DFT results

formula, symmetry, method, remark, ΔE_mix vs. R3c InVO3 and R3c InNbO3 [meV/atom]
In2NbVO6, R-3, PBEsol, doubtful: the cell and its end members may not have kept one structure, 78.32